Calculated properties

We ran r2SCAN meta-GGA on scandium tantalate (I-4m2) and found that its formation energy is -3.5 eV/atom.
When Y2VSbO8 (I-4m2) is calculated with HSE06 hybrid DFT, the calculated smallest direct gap is 5.011 eV.
When In2GaAlSb4 (Pm) is calculated with LAK, the formation energy is -0.3 eV/atom.
We ran DFT (PBEsol) on LaCuSi (P-6m2) (cell parameters taken from LaZnSi) and found that its resistivity times mean free path, ρλ (mean over directions) is 20.80 10⁻¹⁶ Ω m², its resistivity times mean free path, ρλ (in the basal plane) is 17.92 10⁻¹⁶ Ω m² and its resistivity times mean free path, ρλ (along c) is 30.61 10⁻¹⁶ Ω m².
We ran DFT-LDA on PtCuAl2 (P-6m2) and found that its volume is 14 Å³/atom.
When CaSnAs2O8 (C2/m) is calculated with HSE06 hybrid DFT, the calculated band gap is 4.4 eV.
When SrEuIr4Ge4 (Cmmm) is calculated with r2SCAN meta-GGA, the formation energy is -0.8 eV/atom.
We ran HSE06 hybrid DFT on KRhTe2 (R-3m) and found that its calculated smallest direct gap is 1.350 eV.
We ran HSE06 hybrid DFT on Cu2ZnPbS4 (I-42m) and found that its formation energy is -0.5 eV/atom.
We ran PET-OMat-S (machine-learned potential) on CaYNi2 (P4/mmm) (on the lattice of CaYPt2) (remark: without LO-TO splitting) and found that its highest zone-center phonon is 186 cm-1.
We ran DFT (PBEsol) on L12 ZrIr3 (Pm-3m) (cell parameters taken from ZrPt3) and found that its density of states within about 0.2 eV of the Fermi level is 0.752 states/eV per atom and its mean Fermi velocity is 4.865 10⁵ m/s.
When niobium monotelluride (P-6m2) is calculated with r2SCAN+SOC, the calculated band gap is 0.0 eV.